First-principles data

* polar orthorhombic (Pca21) ZrO2 with Sc on 6.25% of the cation sites and H on 3.12% of the anion sites, stress-free, one quasi-random Zr30Sc2O62H2 cell, single domain, axis 1 the long one and 3 along the polarization as counted from fluorite: HSE (remark: not checked against measurements) e33 -1.22 C/m2, e31 -1.83 C/m2, e32 -1.68 C/m2, e15 -0.31 C/m2, e24 0.55 C/m2
* vacancy-compensated Lu-doped Pca2₁ HfO2, Lu on 6.25% of cation sites and vacancies on 1.56% of O sites, single-domain (111) epitaxial film at +2% in-plane biaxial strain, single Hf30Lu2O63 SQS, 1 ∥ long axis, 3 ∥ polarization defined relative to the fluorite phase: r²SCAN+rVV10 (remark: not checked against measurements) e33 -1.26 C/m2, e31 -2.26 C/m2, e32 -1.60 C/m2, e15 -0.36 C/m2, e24 0.63 C/m2
* Sn-doped polar orthorhombic ZrO2 (Pca2₁) with Sn on 6.25% of cation sites, single-domain (111) epitaxial film at +2% in-plane biaxial strain, single Zr30Sn2O64 SQS, 1 ∥ long axis, 3 ∥ polarization defined relative to the fluorite phase: r²SCAN+rVV10 (remark: not checked against measurements) e33 -2.06 C/m2, e31 -3.26 C/m2, e32 -2.42 C/m2, e15 -0.47 C/m2, e24 0.66 C/m2
* polar orthorhombic (Pca21) HfO2 with Mg on 6.25% of the cation sites and compensating vacancies on 3.12% of the O sites, (111) film at -2% biaxial strain, one quasi-random Hf30Mg2O62 cell, single domain, axis 1 the long one and 3 along the polarization as counted from fluorite: r²SCAN (remark: not checked against measurements) e33 -1.09 C/m2, e31 -0.86 C/m2, e32 -1.16 C/m2, e15 -0.06 C/m2, e24 0.66 C/m2